First-principles data

r²SCAN+rVV10 predicts that Pt(001) on WC-ended W2C(110) (ζ-Fe2N structure) (remark: this method failed its lab check) has a work of separation (WoS) of 4.74 J/m2, an adhesion energy W$_{ad}$ (capped at twice the metal's surface energy) of 4.74 J/m2 and an equilibrium wetting angle θ$_{eq}$ of 26 deg.

r²SCAN+rVV10 predicts that Ni(111) on top of C40-structured NbSi$_2$(11−21) has an interlayer distance at the interface of 1.78 angstrom.

r²SCAN+rVV10 predicts that Fm-3m Au(100) covered by P4/nmm LaOF(001) (remark: this method missed its lab check) has an out-of-plane high-frequency dielectric constant of the film of 3.15.

r²SCAN with hybrid band edges predicts that the a-Ga$_{0.9}$Hf$_{0.1}$O$_{1.55}$/GaN heterojunction (remark: a learned potential made the glass) has a valence band step from Ga$_{0.9}$Hf$_{0.1}$O$_{1.55}$ to GaN of 1.16 eV.

DFT-r2SCAN predicts that Ga$_2$AsSb(110) with a Mg overlayer has an interfacial energy γ of -0.14 J/m2.

DFT-HSE06 gives the Pt(311)/GaN(10-10) interface (remark: an idealized interface; the same calculation in r2SCAN failed its lab check on Si and Ge) an electron barrier height of 1.94 eV and a Schottky barrier height for holes of 1.25 eV.

DFT-r2SCAN predicts that Si$_{0.5}$Ge$_{0.5}$ on (111) Si with Mg substitution for either Ge or Si at the interface (1.95 × 10¹⁴ atoms per square centimeter) (remark: the alloy is an ordered stand-in) has a ΔE$_{seg}$ (bulk Si → interface) of -0.49 eV, an E$_{seg}$ (relative to bulk Si$_{0.5}$Ge$_{0.5}$) of 0.04 eV and an impurity energy in bulk Si$_{0.5}$Ge$_{0.5}$ relative to bulk silicon of -0.54 eV.

r²SCAN with hybrid band edges predicts that the a-TaYO$_4$/4H-SiC heterojunction (remark: a learned potential made the glass) has a valence band step from TaYO$_4$ to 4H-SiC of 2.484 eV.

DFT-r2SCAN predicts that largely disordered LaTi on an a-ZrO$_2$ substrate, with 7 interfacial O atoms per nm² (remark: a learned potential made the glass) has a work function of the metal surface exposed by separating the interface of 2.765 eV.

r²SCAN with HSE06 band edges gives largely disordered PdSc on amorphous HfSiO4 (remark: a learned potential made the glass; doubtful) a hole barrier height of 4.939 eV.

r²SCAN+rVV10 with HSE06 band edges gives I4/mmm Sr3Ti2O7(001) on R3m MoS2(0001) a valence band step from MoS$_2$ to Sr$_3$Ti$_2$O$_7$ of 0.36 eV and a conduction band step from MoS$_2$ to Sr$_3$Ti$_2$O$_7$ of 2.41 eV.

DFT-r2SCAN predicts that Ti$_3$Bi on an a-HfO$_2$ substrate (remark: a learned potential made the glass) has a work function of the metal surface exposed by separating the interface of 3.502 eV and an unrelaxed work of separation of 1.908 J/m2.

r²SCAN+rVV10 with HSE06 band edges gives a film of P6/mmm YSi$_2$(11-20) on Fd-3m ZnAl$_2$S$_4$(111) (remark: this method failed a lab check: a barrier's change between two metals on one substrate) an electron barrier height of 1.39 eV and a hole barrier height of 2.02 eV.

HSE06+SOC predicts that the interface of Ge$_{0.125}$Si$_{0.875}$ with Sn$_{0.09375}$Si$_{0.90625}$, (110) orientation, at the in-plane lattice constant of Ge has a conduction band step from Ge0.125Si0.875 to Sn0.09375Si0.90625 of 0.016 eV, a valence band step from Sn0.09375Si0.90625 to Ge0.125Si0.875 of -0.049 eV, a calculated energy gap of Ge0.125Si0.875 of 0.824 eV and a calculated energy gap of Sn0.09375Si0.90625 of 0.791 eV.

DFT-r2SCAN gives the Si$_{0.5}$Ge$_{0.5}$/Si(110) heterointerface (remark: the alloy is an ordered stand-in) a valence band step from Si to Si$_{0.5}$Ge$_{0.5}$ of 0.40 eV and a conduction band step from Si to Si$_{0.5}$Ge$_{0.5}$ of -0.02 eV.

DFT-r2SCAN gives Ga_Si substitutional defect at the C54 TiSi$_2$(111)/Si(001) interface (1.12 × 10¹⁴ atoms per square centimeter) (remark: an idealized interface; this method failed its lab check) a ΔSBH for electrons (doped − undoped) of 0.01 eV.